Formula & Space group & System & Theory & Remark & Result \\
\hline
SrAg2BiF8 & P-1 & neutral Bi-on-Ag antisite, 36-atom cell & r2SCAN-L & - & density of states within about 0.4 eV of the Fermi level 0.505 states/eV per atom \\
BaF$_6$Rh & R$\bar{3}$m & S dopant on a F site, site fraction 1/18 & DFT (LDA) & - & density of states within about 0.4 eV of the Fermi level 0.643 states/eV per atom \\
Co$_2$YZn$_{10}$ & C2/m & neutral Zn on the Co site, 26-atom supercell & DFT (PBEsol) & doubtful: it relaxed to a cell whose proportions differ from the given one's by over 8% & density of states within about 0.4 eV of the Fermi level 0.466 states/eV per atom; spin polarisation near the Fermi level -14.93 %; net spin moment of the cell 2.714 μB; largest spin moment on one atom 1.176 μB \\
C$_8$Si$_5$W$_3$ & Cm & neutral W vacancy (site 3 of 3), 32-atom supercell & DFT (PBEsol) & - & density of states within about 0.4 eV of the Fermi level 0.189 states/eV per atom \\
AlAu & P6$_3$/mcm & - & HSEsol & - & density of states within about 0.4 eV of the Fermi level 0.167 states/eV per atom \\
Ti5Sn2 & C2/m & neutral Ti vacancy (site 3 of 3), 28-atom cell & hybrid DFT (HSE06) & - & density of states within about 0.4 eV of the Fermi level 0.664 states/eV per atom \\
AuInSn & F$\bar{4}$3m & - & DFT (LDA) & doubtful & density of states within about 0.4 eV of the Fermi level 0.344 states/eV per atom \\
HfNbPtS$_6$ & P3m1 & - & rVV10 & - & density of states within about 0.4 eV of the Fermi level 0.267 states/eV per atom \\
ordered CaGa$_{0.5}$Al$_{0.5}$ & Cmcm & Zn dopant on an Al site, site fraction 1/8 & rev-vdW-DF2 & - & density of states within about 0.4 eV of the Fermi level 0.597 states/eV per atom \\
CrB-type SiZr & - & Sn dopant on a Si site, site fraction 1/12 & DFT (LDA) & - & density of states within about 0.4 eV of the Fermi level 0.366 states/eV per atom \\
rhombohedral Sb & - & substitutional Ta, site fraction 1/54 & r2SCAN-L & - & density of states within about 0.4 eV of the Fermi level 0.276 states/eV per atom \\
SZr & P4/nmm & Lu dopant on a Zr site, site fraction 1/16 & DFT (PBEsol) & - & density of states within about 0.4 eV of the Fermi level 0.578 states/eV per atom \\